Calculations on Cu₂C (Fm3̄m) with MS2 yield a volume of 10 Å³ per atom.

With GAM, we obtain for InTlBi2 (I-42d) a volume of 46 Å³ per atom.

Calculations on CaSr₂Br₆ (R3̄m) with SOGGA (remark: doubtful: it includes the strain energy of another functional's geometry) yield a formation energy of -2.2 eV per atom.

With PBEsol+DMFT, we obtain for Y₂Ru₄Ge₂AsP (Amm2) a largest lasting moment of a d shell in the paramagnet of 0.041 μB, a largest instantaneous moment of a d shell of 1.446 μB and a mass enhancement of the quasiparticles of 1.076.

Calculations on Ti₂IrSi₅ (C222) (on the lattice of Ti2IrAl5) with WC yield a density of states within about 0.2 eV of the Fermi level of 0.567 states/eV per atom.

Calculations on TeSe₂ (R3̄m) (+0.5% uniaxial strain along [1-100]) with HSE06+D3 yield a theoretical band gap of 0.5 eV.

With HSE06, we obtain for Mo8NbW (P-1) a formation energy of 0.0 eV per atom.

With DD-r2SCANH, we obtain for Cu3VSSe3 (R3m) a theoretical band gap of 1.9 eV.

Calculations on TiCu₃ (Pm3̄m) with BEEF-vdW yield a density of states within about 0.2 eV of the Fermi level of 1.391 states/eV per atom, a mean Fermi velocity of 2.436 10⁵ m/s, a spin polarisation near the Fermi level of 37.15 % and a largest spin moment on one atom of 0.862 μB.

With HSE06, we obtain for HfTi₂Mg (P4/mmm) a theoretical band gap of 0.0 eV.

Calculations on Hf₂NbCN (R3m) with SCAN+rVV10 yield a density of states within about 0.2 eV of the Fermi level of 0.225 states/eV per atom.

Calculations on LaSc3S4 (Pm-3m) (+0.75% biaxial strain in the (001) plane) with HSE12 (remark: without LO-TO splitting) yield a highest zone-center phonon frequency of 393 cm⁻¹.

Calculations on TiRh₇ (Fm3̄m) with PBEsol+SOC yield a density of states within about 0.2 eV of the Fermi level of 0.894 states/eV per atom.

Calculations on Hf₂CrIn (P4/mmm) with PET-OMat-S (machine-learned potential) yield a shear modulus (Hill average) of 35.61 GPa, a Young's modulus (Hill average) of 96.15 GPa, an elastic constant C11 of 180.1 GPa, an elastic constant C12 of 77.30 GPa, an elastic constant C13 of 97.31 GPa and an elastic constant C33 of 102.6 GPa.

With GAM, we obtain for ordered Ge₀.₅Si₀.₅O₂ (Cmmm) (+2% biaxial strain in the (001) plane) a volume of 9 Å³ per atom.

Calculations on TiNi₅ (Cmmm) (-1% uniaxial strain along [001]) with r2SCAN yield a longest distance from Ni to its first shell of neighbours of 2.530 Å and a mean transverse strain of 0.388 %.